Relaxed structures from a DFT study of Ru(Me-amd)2(CO)2 adsorbed on Ru(10-15) precovered with 5.9 NH per nm²

They can include metastable forms and reference structures, such as a clean host or a free molecule. Learned potentials proposed many of the starting structures, and made any amorphous part.

A slab (H10N10Ru100), relaxed in rev-vdW-DF2 with the first 50 atoms held:
120
Lattice="14.2115 0 0 -6.4626 11.9131 0 0 0 22.5" pbc="T T F"
Ru 7.378 0.919 6
Ru 6.086 3.301 6
Ru 4.793 5.684 6
Ru 3.501 8.067 6
Ru 2.208 10.449 6
Ru 0.273 0.148 6.134
Ru -1.02 2.53 6.134
Ru -2.312 4.913 6.134
Ru -3.605 7.296 6.134
Ru -4.897 9.678 6.134
Ru 4.793 1.058 6.804
Ru 3.501 3.441 6.804
Ru 2.208 5.824 6.804
Ru 0.916 8.206 6.804
Ru -0.377 10.589 6.804
Ru 11.899 0.287 6.937
Ru 10.607 2.67 6.937
Ru 9.314 5.053 6.937
Ru 8.022 7.435 6.937
Ru 6.729 9.818 6.937
Ru 2.208 1.198 7.607
Ru 0.916 3.581 7.607
Ru -0.377 5.963 7.607
Ru -1.669 8.346 7.607
Ru -2.962 10.729 7.607
Ru 9.314 0.427 7.741
Ru 8.022 2.81 7.741
Ru 6.729 5.192 7.741
Ru 5.437 7.575 7.741
Ru 4.144 9.957 7.741
Ru -0.377 1.338 8.411
Ru -1.669 3.72 8.411
Ru -2.962 6.103 8.411
Ru -4.254 8.485 8.411
Ru -5.547 10.868 8.411
Ru 6.729 0.567 8.544
Ru 5.437 2.949 8.544
Ru 4.144 5.332 8.544
Ru 2.852 7.714 8.544
Ru 1.559 10.097 8.544
Ru 11.25 1.477 9.214
Ru 9.957 3.86 9.214
Ru 8.665 6.242 9.214
Ru 7.372 8.625 9.214
Ru 6.08 11.008 9.214
Ru 4.144 0.706 9.348
Ru 2.852 3.089 9.348
Ru 1.559 5.471 9.348
Ru 0.267 7.854 9.348
Ru -1.026 10.237 9.348
Ru 8.676 1.639 10.03
Ru 7.375 3.99 10
Ru 4.791 8.762 10.011
Ru 3.515 11.139 10.014
Ru 1.568 0.825 10.13
Ru 0.269 3.241 10.118
Ru -1.027 5.611 10.13
Ru 6.099 6.4 10.051
Ru -2.311 7.982 10.116
Ru -3.614 10.399 10.139
Ru 6.084 1.765 10.785
Ru 4.782 4.119 10.802
Ru 3.485 6.532 10.81
Ru 2.203 8.902 10.778
Ru 0.897 11.287 10.783
Ru 13.164 0.969 10.935
Ru 11.866 3.361 10.936
Ru 10.608 5.76 10.928
Ru 9.284 8.122 10.944
Ru 8.031 10.528 10.936
Ru 3.432 1.896 11.614
Ru 2.165 4.235 11.593
Ru 0.87 6.638 11.601
Ru -0.455 9.025 11.601
Ru -1.692 11.395 11.616
Ru 10.564 1.09 11.751
Ru 9.36 3.481 11.806
Ru 8.005 5.925 11.825
Ru 6.745 8.241 11.833
Ru 5.413 10.69 11.829
Ru 0.902 2.044 12.302
Ru -2.951 9.185 12.309
Ru -0.284 4.428 12.359
Ru -1.606 6.869 12.372
Ru -4.148 11.635 12.372
Ru 5.353 5.959 12.478
Ru 2.746 10.785 12.457
Ru 7.935 1.178 12.567
Ru 6.583 3.588 12.57
Ru 3.972 8.345 12.655
Ru 12.551 2.168 13.176
N 8.257 4.434 13.186
Ru 11.388 4.614 13.207
Ru 9.993 7.022 13.197
Ru 1.527 8.545 13.23
N 5.644 9.226 13.194
Ru 8.769 9.321 13.213
Ru 7.403 11.797 13.207
Ru 5.459 1.409 13.257
Ru 4.204 3.747 13.323
Ru 2.818 6.21 13.341
Ru 0.303 10.939 13.272
N 11.848 0.276 13.403
N 7.996 7.429 13.428
N -5.133 11.108 14.04
N -1.165 3.854 14.076
N -2.565 6.417 14.087
H 5.978 9.409 14.15
H 8.539 4.633 14.153
H 11.328 0.015 14.251
H 7.479 7.141 14.269
N 7.004 0.709 14.352
N 3.028 7.926 14.414
N 3.453 4.894 14.655
H -4.713 11.336 14.947
H -0.721 4.025 14.986
H -2.15 6.674 14.989
H 7.305 0.88 15.317
H 3.341 8.105 15.374
H 3.865 5.109 15.573

A slab (H10N10Ru100), relaxed in rev-vdW-DF2 with the first 50 atoms held:
120
Lattice="14.2115 0 0 -6.4626 11.9131 0 0 0 22.5" pbc="T T F"
Ru 7.378 0.919 6
Ru 6.086 3.301 6
Ru 4.793 5.684 6
Ru 3.501 8.067 6
Ru 2.208 10.449 6
Ru 0.273 0.148 6.134
Ru -1.02 2.53 6.134
Ru -2.312 4.913 6.134
Ru -3.605 7.296 6.134
Ru -4.897 9.678 6.134
Ru 4.793 1.058 6.804
Ru 3.501 3.441 6.804
Ru 2.208 5.824 6.804
Ru 0.916 8.206 6.804
Ru -0.377 10.589 6.804
Ru 11.899 0.287 6.937
Ru 10.607 2.67 6.937
Ru 9.314 5.053 6.937
Ru 8.022 7.435 6.937
Ru 6.729 9.818 6.937
Ru 2.208 1.198 7.607
Ru 0.916 3.581 7.607
Ru -0.377 5.963 7.607
Ru -1.669 8.346 7.607
Ru -2.962 10.729 7.607
Ru 9.314 0.427 7.741
Ru 8.022 2.81 7.741
Ru 6.729 5.192 7.741
Ru 5.437 7.575 7.741
Ru 4.144 9.957 7.741
Ru -0.377 1.338 8.411
Ru -1.669 3.72 8.411
Ru -2.962 6.103 8.411
Ru -4.254 8.485 8.411
Ru -5.547 10.868 8.411
Ru 6.729 0.567 8.544
Ru 5.437 2.949 8.544
Ru 4.144 5.332 8.544
Ru 2.852 7.714 8.544
Ru 1.559 10.097 8.544
Ru 11.25 1.477 9.214
Ru 9.957 3.86 9.214
Ru 8.665 6.242 9.214
Ru 7.372 8.625 9.214
Ru 6.08 11.008 9.214
Ru 4.144 0.706 9.348
Ru 2.852 3.089 9.348
Ru 1.559 5.471 9.348
Ru 0.267 7.854 9.348
Ru -1.026 10.237 9.348
Ru 8.681 1.638 10.019
Ru 7.378 3.993 9.994
Ru 6.099 6.391 10.034
Ru 4.786 8.771 10.012
Ru 3.513 11.132 10.016
Ru 1.573 0.831 10.141
Ru 0.263 3.238 10.12
Ru -1.027 5.611 10.132
Ru -2.3 7.985 10.119
Ru -3.627 10.391 10.133
Ru 6.081 1.762 10.792
Ru 4.791 4.13 10.789
Ru 3.485 6.526 10.775
Ru 2.212 8.906 10.796
Ru 0.895 11.289 10.768
Ru 13.165 0.968 10.937
Ru 11.864 3.355 10.94
Ru 10.609 5.764 10.924
Ru 9.28 8.119 10.943
Ru 8.026 10.526 10.938
Ru 3.463 1.888 11.604
Ru 2.14 4.227 11.606
Ru 0.864 6.628 11.596
Ru -0.43 9.036 11.614
Ru -1.742 11.385 11.598
Ru 10.56 1.091 11.748
Ru 9.355 3.473 11.799
Ru 8 5.91 11.829
Ru 6.747 8.235 11.833
Ru 5.409 10.681 11.835
Ru 0.903 2.044 12.312
Ru -2.957 9.182 12.309
Ru -0.295 4.427 12.376
Ru -1.601 6.869 12.366
Ru -4.156 11.628 12.377
Ru 7.975 1.208 12.461
Ru 5.315 5.967 12.479
Ru 2.691 10.808 12.545
Ru 4.015 8.299 12.648
Ru 6.596 3.57 12.658
Ru 12.543 2.162 13.183
N 8.292 4.43 13.196
Ru 11.38 4.616 13.205
Ru 2.805 6.149 13.223
Ru 9.987 7.018 13.195
N 5.649 9.222 13.196
Ru 8.768 9.323 13.213
Ru 0.249 10.948 13.223
Ru 7.399 11.793 13.209
Ru 5.454 1.385 13.254
Ru 4.15 3.812 13.273
Ru 1.593 8.607 13.347
N 11.853 0.268 13.404
N 7.994 7.43 13.426
N -5.142 11.113 14.049
N -1.185 3.849 14.086
N -2.564 6.425 14.081
H 8.59 4.624 14.16
H 5.983 9.395 14.154
H 4.855 11.912 14.238
H 7.477 7.139 14.267
N 1.797 10.378 14.349
N 5.64 3.036 14.39
N 3.109 7.735 14.395
H -0.749 4.024 14.998
H -2.155 6.683 14.986
H -4.726 11.338 14.959
H 2.125 10.546 15.306
H 5.919 3.176 15.367
H 3.421 7.925 15.354

A slab (H10N10Ru100), relaxed in rev-vdW-DF2 with the first 50 atoms held:
120
Lattice="14.2115 0 0 -6.4626 11.9131 0 0 0 22.5" pbc="T T F"
Ru 7.378 0.919 6
Ru 6.086 3.301 6
Ru 4.793 5.684 6
Ru 3.501 8.067 6
Ru 2.208 10.449 6
Ru 0.273 0.148 6.134
Ru -1.02 2.53 6.134
Ru -2.312 4.913 6.134
Ru -3.605 7.296 6.134
Ru -4.897 9.678 6.134
Ru 4.793 1.058 6.804
Ru 3.501 3.441 6.804
Ru 2.208 5.824 6.804
Ru 0.916 8.206 6.804
Ru -0.377 10.589 6.804
Ru 11.899 0.287 6.937
Ru 10.607 2.67 6.937
Ru 9.314 5.053 6.937
Ru 8.022 7.435 6.937
Ru 6.729 9.818 6.937
Ru 2.208 1.198 7.607
Ru 0.916 3.581 7.607
Ru -0.377 5.963 7.607
Ru -1.669 8.346 7.607
Ru -2.962 10.729 7.607
Ru 9.314 0.427 7.741
Ru 8.022 2.81 7.741
Ru 6.729 5.192 7.741
Ru 5.437 7.575 7.741
Ru 4.144 9.957 7.741
Ru -0.377 1.338 8.411
Ru -1.669 3.72 8.411
Ru -2.962 6.103 8.411
Ru -4.254 8.485 8.411
Ru -5.547 10.868 8.411
Ru 6.729 0.567 8.544
Ru 5.437 2.949 8.544
Ru 4.144 5.332 8.544
Ru 2.852 7.714 8.544
Ru 1.559 10.097 8.544
Ru 11.25 1.477 9.214
Ru 9.957 3.86 9.214
Ru 8.665 6.242 9.214
Ru 7.372 8.625 9.214
Ru 6.08 11.008 9.214
Ru 4.144 0.706 9.348
Ru 2.852 3.089 9.348
Ru 1.559 5.471 9.348
Ru 0.267 7.854 9.348
Ru -1.026 10.237 9.348
Ru 8.683 1.639 10.043
Ru 7.372 3.993 10.002
Ru 4.786 8.761 10.018
Ru 3.514 11.137 10.031
Ru 1.568 0.828 10.125
Ru 0.273 3.24 10.121
Ru -1.027 5.608 10.119
Ru 6.102 6.396 10.061
Ru -2.301 7.984 10.117
Ru -3.617 10.397 10.132
Ru 6.075 1.77 10.792
Ru 4.798 4.118 10.803
Ru 3.47 6.537 10.804
Ru 2.207 8.89 10.789
Ru 0.89 11.286 10.8
Ru 13.174 0.969 10.933
Ru 11.868 3.363 10.937
Ru 10.609 5.765 10.922
Ru 9.289 8.124 10.942
Ru 8.032 10.526 10.935
Ru 3.457 1.879 11.64
Ru 2.165 4.257 11.594
Ru 0.871 6.644 11.637
Ru -0.41 9.03 11.596
Ru -1.704 11.412 11.596
Ru 10.566 1.09 11.763
Ru 9.368 3.483 11.8
Ru 8.009 5.915 11.837
Ru 6.755 8.244 11.838
Ru 5.422 10.69 11.83
Ru 0.912 2.052 12.303
Ru -2.939 9.19 12.297
Ru -0.286 4.424 12.361
Ru -1.608 6.868 12.354
Ru -4.16 11.624 12.36
Ru 7.977 1.198 12.474
Ru 5.337 5.981 12.473
Ru 2.734 10.794 12.47
Ru 6.602 3.575 12.576
Ru 3.984 8.325 12.586
Ru 12.556 2.168 13.175
N 8.282 4.418 13.201
Ru 11.394 4.622 13.205
Ru 9.999 7.024 13.195
N 5.626 9.217 13.199
Ru 8.777 9.324 13.214
Ru 7.41 11.8 13.208
Ru 5.438 1.466 13.312
Ru 4.18 3.715 13.308
Ru 2.791 6.228 13.312
Ru 1.592 8.527 13.317
N 11.85 0.274 13.401
N 8.002 7.431 13.429
Ru 0.277 10.948 13.378
N -5.127 11.113 14.042
N -1.164 3.854 14.079
N -2.55 6.434 14.079
H 8.579 4.611 14.165
H 5.962 9.403 14.153
H 11.338 0.009 14.252
H 7.492 7.149 14.276
N 3.376 4.904 14.587
N 6.003 0.285 14.681
N 0.906 9.636 14.69
H -4.7 11.344 14.946
H -0.734 4.025 14.995
H -2.132 6.695 14.979
H 2.894 4.628 15.454
H 6.101 0.361 15.7
H 1.056 9.702 15.703

A slab (H10N10Ru100), relaxed in rev-vdW-DF2 with the first 50 atoms held:
120
Lattice="14.2115 0 0 -6.4626 11.9131 0 0 0 22.5" pbc="T T F"
Ru 7.378 0.919 6
Ru 6.086 3.301 6
Ru 4.793 5.684 6
Ru 3.501 8.067 6
Ru 2.208 10.449 6
Ru 0.273 0.148 6.134
Ru -1.02 2.53 6.134
Ru -2.312 4.913 6.134
Ru -3.605 7.296 6.134
Ru -4.897 9.678 6.134
Ru 4.793 1.058 6.804
Ru 3.501 3.441 6.804
Ru 2.208 5.824 6.804
Ru 0.916 8.206 6.804
Ru -0.377 10.589 6.804
Ru 11.899 0.287 6.937
Ru 10.607 2.67 6.937
Ru 9.314 5.053 6.937
Ru 8.022 7.435 6.937
Ru 6.729 9.818 6.937
Ru 2.208 1.198 7.607
Ru 0.916 3.581 7.607
Ru -0.377 5.963 7.607
Ru -1.669 8.346 7.607
Ru -2.962 10.729 7.607
Ru 9.314 0.427 7.741
Ru 8.022 2.81 7.741
Ru 6.729 5.192 7.741
Ru 5.437 7.575 7.741
Ru 4.144 9.957 7.741
Ru -0.377 1.338 8.411
Ru -1.669 3.72 8.411
Ru -2.962 6.103 8.411
Ru -4.254 8.485 8.411
Ru -5.547 10.868 8.411
Ru 6.729 0.567 8.544
Ru 5.437 2.949 8.544
Ru 4.144 5.332 8.544
Ru 2.852 7.714 8.544
Ru 1.559 10.097 8.544
Ru 11.25 1.477 9.214
Ru 9.957 3.86 9.214
Ru 8.665 6.242 9.214
Ru 7.372 8.625 9.214
Ru 6.08 11.008 9.214
Ru 4.144 0.706 9.348
Ru 2.852 3.089 9.348
Ru 1.559 5.471 9.348
Ru 0.267 7.854 9.348
Ru -1.026 10.237 9.348
Ru 8.677 1.636 10.03
Ru 7.376 3.993 9.998
Ru 6.094 6.397 10.04
Ru 4.792 8.761 10.011
Ru 3.513 11.139 10.011
Ru 1.564 0.826 10.135
Ru 0.274 3.243 10.119
Ru -1.027 5.609 10.13
Ru -2.311 7.981 10.118
Ru -3.613 10.399 10.139
Ru 6.08 1.757 10.785
Ru 4.791 4.124 10.77
Ru 3.491 6.535 10.795
Ru 2.2 8.903 10.773
Ru 0.897 11.285 10.781
Ru 13.166 0.969 10.935
Ru 11.867 3.36 10.936
Ru 10.605 5.761 10.928
Ru 9.277 8.12 10.943
Ru 8.027 10.523 10.938
Ru 3.427 1.863 11.601
Ru 2.164 4.247 11.619
Ru 0.858 6.636 11.597
Ru -0.461 9.025 11.599
Ru -1.692 11.403 11.618
Ru 10.564 1.089 11.751
Ru 9.365 3.475 11.799
Ru 8 5.917 11.831
Ru 6.738 8.24 11.838
Ru 5.413 10.693 11.827
Ru 0.904 2.042 12.309
Ru -2.956 9.183 12.309
Ru -0.289 4.432 12.365
Ru -1.608 6.866 12.373
Ru -4.155 11.628 12.374
Ru 6.622 3.58 12.543
Ru 5.31 5.922 12.547
Ru 2.742 10.781 12.454
Ru 7.933 1.175 12.567
Ru 3.974 8.373 12.65
Ru 12.548 2.166 13.178
Ru 4.155 3.771 13.233
N 8.274 4.419 13.183
Ru 11.385 4.613 13.206
Ru 9.988 7.021 13.198
Ru 1.513 8.543 13.215
N 5.641 9.238 13.194
Ru 8.764 9.318 13.216
Ru 7.403 11.799 13.209
Ru 5.461 1.43 13.263
Ru 2.899 6.178 13.347
Ru 0.31 10.928 13.272
N 11.845 0.276 13.403
N 7.995 7.429 13.427
N -5.138 11.104 14.045
N -1.172 3.85 14.081
N -2.57 6.417 14.088
H 11.322 0.013 14.249
H 8.547 4.597 14.158
H 5.967 9.426 14.152
H 7.465 7.135 14.256
N 6.996 0.699 14.35
N 4.483 5.394 14.361
N 2.997 7.924 14.394
H -0.736 4.021 14.994
H -2.154 6.672 14.991
H -4.72 11.331 14.954
H 7.286 0.862 15.319
H 4.793 5.579 15.321
H 3.322 8.076 15.355

A slab (C10H28N14O2Ru101), relaxed in rev-vdW-DF2 with the first 50 atoms held:
155
Lattice="14.2115 0 0 -6.4626 11.9131 0 0 0 30" pbc="T T F"
Ru 7.378 0.919 6
Ru 6.086 3.301 6
Ru 4.793 5.684 6
Ru 3.501 8.067 6
Ru 2.208 10.449 6
Ru 0.273 0.148 6.134
Ru -1.02 2.53 6.134
Ru -2.312 4.913 6.134
Ru -3.605 7.296 6.134
Ru -4.897 9.678 6.134
Ru 4.793 1.058 6.803
Ru 3.501 3.441 6.803
Ru 2.208 5.824 6.803
Ru 0.916 8.206 6.803
Ru -0.377 10.589 6.803
Ru 11.899 0.287 6.937
Ru 10.607 2.67 6.937
Ru 9.314 5.053 6.937
Ru 8.022 7.435 6.937
Ru 6.729 9.818 6.937
Ru 2.208 1.198 7.607
Ru 0.916 3.581 7.607
Ru -0.377 5.963 7.607
Ru -1.669 8.346 7.607
Ru -2.962 10.729 7.607
Ru 9.314 0.427 7.741
Ru 8.022 2.81 7.741
Ru 6.729 5.192 7.741
Ru 5.437 7.575 7.741
Ru 4.144 9.957 7.741
Ru -0.377 1.338 8.411
Ru -1.669 3.72 8.411
Ru -2.962 6.103 8.411
Ru -4.254 8.485 8.411
Ru -5.547 10.868 8.411
Ru 6.729 0.567 8.544
Ru 5.437 2.949 8.544
Ru 4.144 5.332 8.544
Ru 2.852 7.714 8.544
Ru 1.559 10.097 8.544
Ru 11.25 1.477 9.214
Ru 9.957 3.86 9.214
Ru 8.665 6.242 9.214
Ru 7.372 8.625 9.214
Ru 6.08 11.008 9.214
Ru 4.144 0.706 9.348
Ru 2.852 3.089 9.348
Ru 1.559 5.471 9.348
Ru 0.267 7.854 9.348
Ru -1.026 10.237 9.348
Ru 8.684 1.621 10.04
Ru 7.383 3.996 10.002
Ru 6.079 6.388 10.007
Ru 4.779 8.77 9.979
Ru 3.499 11.129 9.997
Ru 1.578 0.848 10.128
Ru 0.267 3.229 10.111
Ru -1.039 5.606 10.092
Ru -2.313 7.987 10.113
Ru -3.596 10.374 10.107
Ru 6.092 1.765 10.778
Ru 4.773 4.119 10.812
Ru 3.505 6.527 10.799
Ru 2.223 8.905 10.806
Ru 0.925 11.296 10.791
Ru 13.184 0.976 10.935
Ru 9.273 8.1 10.925
Ru 8.005 10.527 10.92
Ru 11.851 3.359 10.953
Ru 10.599 5.75 10.998
Ru 3.476 1.9 11.634
Ru 2.164 4.215 11.587
Ru 0.891 6.588 11.567
Ru -0.435 9.037 11.646
Ru -1.736 11.405 11.615
Ru 9.293 3.517 11.749
Ru 7.987 5.888 11.7
Ru 10.603 1.157 11.786
Ru 6.756 8.238 11.785
Ru 5.466 10.635 11.852
Ru -0.361 4.464 12.328
Ru -1.595 6.823 12.347
Ru -2.971 9.157 12.333
Ru 0.965 2.069 12.359
Ru 5.447 5.981 12.446
Ru -4.202 11.584 12.374
Ru 7.957 1.296 12.575
Ru 6.686 3.651 12.555
Ru 4.072 8.31 12.644
Ru 2.72 10.749 12.666
Ru 5.421 1.362 13.215
Ru 12.646 2.224 13.204
N 5.759 9.169 13.249
Ru 8.732 9.379 13.178
Ru 0.248 10.974 13.226
N 4.389 11.667 13.189
Ru 7.482 11.768 13.218
Ru 11.294 4.626 13.281
Ru 2.76 6.209 13.271
Ru 9.921 6.849 13.316
Ru 4.126 3.764 13.352
Ru 1.566 8.514 13.378
N -0.473 8.114 13.541
N 0.078 1.593 14.121
N -1.202 4.005 14.054
N -3.844 8.642 14.052
N -5.095 11.088 14.129
H 4.736 11.775 14.149
H 6.04 9.357 14.22
H -1.001 8.639 14.259
N 3.154 7.826 14.39
N 1.703 10.303 14.405
C 6.484 4.051 14.493
N 2.977 4.779 14.545
H 10.386 1.741 14.598
N 8.307 1.73 14.788
Ru 8.399 4 14.789
N 8.735 6.075 14.856
H 6.808 6.87 14.867
H 0.472 1.813 15.045
H -0.773 4.196 14.967
H -3.488 8.899 14.98
H -4.734 11.287 15.071
N 6.047 1.248 15.164
O 5.446 4.131 15.162
N 10.528 4.692 15.203
C 9.634 1.39 15.321
C 10.071 6.056 15.3
H 4.023 0.818 15.423
H 3.449 8.025 15.353
H 2.033 10.398 15.372
H 9.749 0.301 15.469
H 3.388 4.961 15.475
C 7.727 6.938 15.471
H 8.046 7.995 15.479
C 7.266 1.343 15.635
C 4.924 0.932 16.046
H 11.648 3.167 16.107
H 9.834 1.894 16.278
C 11.307 4.185 16.332
H -2.603 7.068 16.433
H -2.015 4.806 16.54
H 7.508 6.603 16.5
C -3.687 6.888 16.47
H -4.202 7.856 16.49
C 8.066 4.019 16.593
H -1.377 11.902 16.596
H 4.742 1.752 16.76
C 7.509 0.97 17.076
H 1.026 11.783 17.18
H 10.696 4.155 17.25
H 10.293 6.384 17.424
H 8.464 1.328 17.464
H 6.716 1.374 17.717
O 7.772 4.066 17.726

A slab (C10H28N14O2Ru101), relaxed in rev-vdW-DF2 with the first 50 atoms held:
155
Lattice="14.2115 0 0 -6.4626 11.9131 0 0 0 30" pbc="T T F"
Ru 7.378 0.919 6
Ru 6.086 3.301 6
Ru 4.793 5.684 6
Ru 3.501 8.067 6
Ru 2.208 10.449 6
Ru 0.273 0.148 6.134
Ru -1.02 2.53 6.134
Ru -2.312 4.913 6.134
Ru -3.605 7.296 6.134
Ru -4.897 9.678 6.134
Ru 4.793 1.058 6.803
Ru 3.501 3.441 6.803
Ru 2.208 5.824 6.803
Ru 0.916 8.206 6.803
Ru -0.377 10.589 6.803
Ru 11.899 0.287 6.937
Ru 10.607 2.67 6.937
Ru 9.314 5.053 6.937
Ru 8.022 7.435 6.937
Ru 6.729 9.818 6.937
Ru 2.208 1.198 7.607
Ru 0.916 3.581 7.607
Ru -0.377 5.963 7.607
Ru -1.669 8.346 7.607
Ru -2.962 10.729 7.607
Ru 9.314 0.427 7.741
Ru 8.022 2.81 7.741
Ru 6.729 5.192 7.741
Ru 5.437 7.575 7.741
Ru 4.144 9.957 7.741
Ru -0.377 1.338 8.411
Ru -1.669 3.72 8.411
Ru -2.962 6.103 8.411
Ru -4.254 8.485 8.411
Ru -5.547 10.868 8.411
Ru 6.729 0.567 8.544
Ru 5.437 2.949 8.544
Ru 4.144 5.332 8.544
Ru 2.852 7.714 8.544
Ru 1.559 10.097 8.544
Ru 11.25 1.477 9.214
Ru 9.957 3.86 9.214
Ru 8.665 6.242 9.214
Ru 7.372 8.625 9.214
Ru 6.08 11.008 9.214
Ru 4.144 0.706 9.348
Ru 2.852 3.089 9.348
Ru 1.559 5.471 9.348
Ru 0.267 7.854 9.348
Ru -1.026 10.237 9.348
Ru 8.674 1.637 10.036
Ru 7.361 3.991 10.005
Ru 6.084 6.386 10.032
Ru 4.79 8.768 9.999
Ru 3.514 11.134 10.011
Ru 1.578 0.838 10.137
Ru 0.266 3.234 10.116
Ru -1.026 5.611 10.127
Ru -2.305 7.993 10.125
Ru -3.608 10.389 10.139
Ru 6.077 1.769 10.797
Ru 4.798 4.13 10.794
Ru 3.486 6.517 10.789
Ru 2.209 8.903 10.786
Ru 0.897 11.296 10.763
Ru 13.157 0.965 10.931
Ru 11.862 3.351 10.94
Ru 10.61 5.758 10.937
Ru 9.304 8.127 10.93
Ru 8.02 10.529 10.934
Ru 3.475 1.887 11.619
Ru 2.128 4.237 11.602
Ru 0.874 6.615 11.602
Ru -0.432 9.032 11.611
Ru -1.715 11.413 11.617
Ru 10.555 1.09 11.755
Ru 9.351 3.469 11.792
Ru 8.018 5.936 11.846
Ru 6.766 8.259 11.85
Ru 5.408 10.676 11.829
Ru 0.89 2.035 12.303
Ru -0.313 4.417 12.357
Ru -1.594 6.843 12.362
Ru -2.899 9.216 12.393
Ru -4.167 11.644 12.368
Ru 7.937 1.226 12.474
Ru 5.304 5.922 12.498
Ru 2.704 10.814 12.525
Ru 4.02 8.307 12.603
Ru 6.527 3.544 12.655
Ru 12.54 2.151 13.185
N 8.229 4.403 13.152
Ru 11.352 4.58 13.209
N 5.642 9.224 13.195
Ru 0.267 10.903 13.213
Ru 7.378 11.785 13.196
Ru 5.447 1.331 13.334
Ru 4.058 3.81 13.274
Ru 2.801 6.164 13.332
Ru 10.02 7.034 13.283
Ru 1.599 8.626 13.331
Ru 8.785 9.353 13.261
N 11.834 0.262 13.399
N 7.912 7.383 13.367
N -1.186 3.839 14.078
H 8.513 4.601 14.117
N -2.522 6.327 14.08
N -5.171 11.187 14.051
H 7.429 7.146 14.244
N -3.739 8.786 14.188
H 5.952 9.382 14.164
H 4.842 11.887 14.23
N 1.843 10.363 14.335
N 3.175 7.842 14.355
H 3.164 1.353 14.694
H -0.779 4.027 15.001
H -2.143 6.576 15.002
H -4.763 11.364 14.976
H 1.561 1.986 15.1
H 0.559 6.963 15.069
H -3.385 8.971 15.135
N 3.157 3.394 15.168
N 1.955 5.408 15.161
H 3.523 8.021 15.306
H 2.262 10.449 15.265
C 2.632 2.027 15.38
C 5.512 5.306 15.416
N 5.804 1.275 15.528
O 5.847 6.428 15.545
H 9.34 3.244 15.714
Ru 5.265 3.482 15.661
C 2.304 4.325 15.787
C 1.01 6.308 15.829
H -2.234 11.814 15.754
C 7.082 1.623 15.94
N 7.257 2.917 15.882
H -0.636 11.086 15.89
H 9.024 0.733 15.968
C 5.237 0.072 16.147
H 8.359 4.659 16.202
C 8.47 3.572 16.314
H 0.202 5.754 16.334
H 2.76 1.677 16.419
C 8.092 0.711 16.557
H 1.518 6.94 16.578
H 1.269 11.594 16.616
H 0.735 3.663 17.135
H 5.175 0.173 17.247
C 1.782 4.009 17.169
H 8.686 3.37 17.38
C 5.063 3.649 17.523
H 8.335 1.058 17.575
H 2.377 3.229 17.651
H 1.816 4.903 17.806
O 4.908 3.929 18.645
